| Formula | Symmetry | Method | Result |
|---|---|---|---|
| NdPb2Pd | No. 63 | PBEsol | ρ_calc 10.45 g cm⁻³; mean nearest-neighbor separation 2.865 Å; lattice parameter a 4.453 Å; unit cell dimension b 20.14 Å; c 4.716 Å; mean separation ⟨d⟩ between lead and its 3 closest neighbors 2.793 Å |
| Ga4MoO16Sb2W | No. 71 | r2SCAN | ρ_calc 6.793 g cm⁻³; lattice parameter a 6.412 Å; unit cell dimension b 6.549 Å; c 12.32 Å |
| Al3GeSi2Sr3Zn6 | No. 5 | r2SCAN | ρ_calc 4.849 g cm⁻³; mean nearest-neighbor separation 2.682 Å; lattice parameter a 5.974 Å; unit cell dimension b 11.05 Å; c 9.412 Å; interaxial angle β in the conventional cell 107.5 ° |
| BiSb3Se2Te4 | Pm | HSE06+D3 | ρ_calc 6.663 g cm⁻³; mean nearest-neighbor separation 2.950 Å; lattice parameter a 7.294 Å; unit cell dimension b 4.200 Å; c 10.40 Å; interaxial angle β in the conventional cell 103.6 ° |
| Cs2SeTe2 | No. 36 | HSE06 | ρ_calc 4.259 g cm⁻³; mean nearest-neighbor separation 3.019 Å; lattice parameter a 8.540 Å; unit cell dimension b 12.60 Å; c 8.694 Å; average Te nearest-neighbor distance 2.574 Å |
| ZrV5Ir2 | P-4m2 | r2SCAN | ρ_calc 10.44 g cm⁻³; mean nearest-neighbor separation 2.477 Å; lattice parameter a 4.868 Å; c 4.902 Å; mean separation ⟨d⟩ between vanadium and its 14 closest neighbors 2.832 Å |
| Nb4NiPdS8 | No. 2 | r2SCAN | ρ_calc 5.500 g cm⁻³; mean nearest-neighbor separation 2.428 Å; lattice parameter a 6.627 Å; unit cell dimension b 6.783 Å; c 6.904 Å; mean separation ⟨d⟩ between palladium and its 6 closest neighbors 2.511 Å |
| Mg2Hf2CuAgZn2 | P-4m2 | r2SCAN | ρ_calc 8.625 g cm⁻³; mean nearest-neighbor separation 2.779 Å; mean separation ⟨d⟩ between copper and its 8 closest neighbors 2.773 Å; mean separation ⟨d⟩ between silver and its 8 closest neighbors 2.843 Å |
| Sr4Cu4SbAs3 | I4mm | r2SCAN | ρ_calc 5.737 g cm⁻³; mean nearest-neighbor separation 2.776 Å; lattice parameter a 6.245 Å; c 14.12 Å; mean separation ⟨d⟩ between arsenic and its 4 closest neighbors 2.607 Å; mean separation ⟨d⟩ between antimony and its 4 closest neighbors 2.807 Å |
| BaAg2SnTeS2Se | P1 | PBEsol | ρ_calc 5.727 g cm⁻³; mean nearest-neighbor separation 2.588 Å; lattice parameter a 6.436 Å; unit cell dimension b 6.542 Å; c 6.618 Å; mean separation ⟨d⟩ between sulfur and its 2 closest neighbors 2.440 Å |
| La4HfZrRu2As4O4 | I-42m | r2SCAN | ρ_calc 7.446 g cm⁻³; mean nearest-neighbor separation 2.502 Å; lattice parameter a 5.731 Å; c 18.89 Å; mean separation ⟨d⟩ between zirconium and its 8 closest neighbors 2.759 Å; mean separation ⟨d⟩ between hafnium and its 8 closest neighbors 2.746 Å |
| Ca3F8Mg | No. 71 | HSE06 | ρ_calc 2.792 g cm⁻³; mean nearest-neighbor separation 2.107 Å; lattice parameter a 6.873 Å; unit cell dimension b 7.155 Å; c 7.171 Å; mean separation ⟨d⟩ between magnesium and its 6 closest neighbors 2.048 Å |